r2SCAN on HSE06 geometries run on alpha-Al2O3 [R-3c], C on Al's site next to a vacancy of O, charge 0, spin 1/2, about C1 symmetry, nucleus: Al with 6 O at 1.81 to 2.03 Å, 2.4 Å from the atom with the most spin (remark: this charge is never the stable one) finished: ²⁷Al nuclear quadrupole coupling constant (NQCC) = -3.40 MHz, net spin within the atom's Voronoi cell = 0.004 electrons
ωB97M-V//ωB97X-D3(BJ) run on gaseous CrBr2⁻, anion of: chromium dibromide finished: 2S+1 (ground state) = 6
DFT-r2SCAN run on α-quartz O2Si [P3221, no. 154], F at an interstitial site, charge state +1 (remark: such values missed their lab check; metastable, as the same atoms form a lower defect; a lower, rearranged state exists) finished: O 1s XPS binding energy shift from the pristine host (initial-state approximation, one atom 3.4 Å away from the defect center) = 0.72 eV, O 1s XPS binding energy shift from the pristine host (initial-state approximation, one atom 3.5 Å away from the defect center) = 1.38 eV, O 1s XPS binding energy shift from the pristine host (initial-state approximation, one atom 3.7 Å away from the defect center) = 1.40 eV, O 1s XPS binding energy shift from the pristine host (initial-state approximation, one atom 3.8 Å away from the defect center) = 1.57 eV
HSE06 ΔSCF on r2SCAN+rVV10 geometries run on bare amorphous InGaZnO4 substrate, surface Zn atom (bonded to 3 O, and to O of the adsorbate; 1.6 Å below the adsorbate-free surface's top heavy atom) beside intact adsorbed W(CO)6, adsorbed at a surface density of 0.86 × 10¹⁴ per cm² (remark: its lab check passed, but had no case like this; one small patch, and a learned potential made the glass; a bond of the surface opens) finished: Zn 2p3/2 binding energy shift relative to the substrate peak = 0.31 eV